{"compound": "interstitial O in amorphous InGaZnO4 (cooled at 270 K/ps)", "system": "at a site where it rests at charge 0 as a peroxide ion, with O bonded to Ga at 1.84 Å, Zn at 2.01 Å, and O bonded to In at 2.13 Å", "method": "HISS", "remark": "a learned potential made the glass; not checked against measurements, and a related check on crystals missed; a single hole may be bound too weakly; one site in one model; a lower form of another sort isn't counted", "(0/1-) CTL below the CBM [eV]": 1.25, "(1-/2-) CTL below the CBM [eV]": 1.59, "(0/1-) CTL above the VBM [eV]": 1.93, "(1-/2-) CTL above the VBM [eV]": 1.60}